{"compound": "Al2Ge2O7", "space_group": "C2/c, monoclinic", "system": "(001) surface, 4.6 Å film", "method": "LDA", "E_vac − E_VBM [eV]": 6.84}